rev-vdW-DF2//r2SCAN+rVV10 predicts that TiCl4 adsorbed on a full inhibitor layer of aniline (bound by aniline → C6H6N* + ½ H2; 4.5 per nm²), less one molecule per cell, on clean TiN(100) (supercell area of 1.78 nm²) (remark: not checked against measurements) has an E_ads of the molecule (negative = bound) of -2.37 eV.
r2SCAN+rVV10 gives tetrakis(dimethylamido)hafnium adsorbed on a full inhibitor layer of acetic acid (bound by AcOH + OH* → C2H3O2* + H2O; 3.4 per nm²), less one molecule per cell, on a-SiO2 (4.1 OH/nm²) (supercell area of 1.45 nm²) (remark: not checked against measurements; one patch of a glass that a learned potential made; the slab has a lower form) an E_ads of the molecule (negative = bound) of -1.01 eV.
rev-vdW-DF2//r2SCAN+rVV10 predicts that (cyclopentadienyl)tris(dimethylamido)hafnium adsorbed on a full inhibitor layer of trimethoxy(phenyl)silane (bound by SiPh(OMe)3 → SiC9H13O3* + ½ H2; 1.3 per nm²), less one molecule per cell, on clean W(110) surface (supercell area of 1.48 nm²) (remark: not checked against measurements) has an E_ads of the molecule (negative = bound) of -1.41 eV.
rev-vdW-DF2//r2SCAN+rVV10 predicts that RuO4 adsorbed on a full inhibitor layer of aniline (bound by aniline → C6H6N* + ½ H2; 5.4 per nm²) on clean Cu(111) surface (supercell area of 1.48 nm²) (remark: not checked against measurements) has an E_ads of the molecule (negative = bound) of -0.55 eV.